According to r²SCAN on r²SCAN+rVV10 geometries, a surface Rh atom (bonded to 9 Rh, and to O of the adsorbate; 0.1 Å above the adsorbate-free surface's top heavy atom; one of 3 alike) beside reacted N2O (split into N2 (on Rh) and O (on Rh)) on Rh(111) (clean surface) (adsorbed at a surface density of 1.01 × 10¹⁴ per cm²) (remark: other products may be lower) has a ground-state q_Bader(Rh) of 0.20 e, a Bader charge on Rh in the core-hole state, including the charge of the hole of 0.06 e and a highest minus lowest initial-state Rh 3d5/2 core-level shift (CLS) among like atoms of 0.06 eV.